DFT results

With r²SCAN, we obtain for an O atom (bonded to 1 Ga and 2 Zn; 3.81 Å from the defect) at interstitial H (charge +1; as a hydroxyl; nearest metals Ga at 2.5 Å, In at 2.7 Å, In at 2.7 Å, In at 2.8 Å and Zn at 3.1 Å) in amorphous InGaZnO4 of low density (5.53 g/cm³) (remark: such values missed their lab check; a learned potential made the glass) a NQCC C_Q for ¹⁷O of 5.48 MHz and a η (EFG) of 0.30.